Calculated properties

tetragonal Ba2KO7V2 (I4mm, no. 107) | r2SCAN meta-GGA | magnetic moment 0.08 μB per atom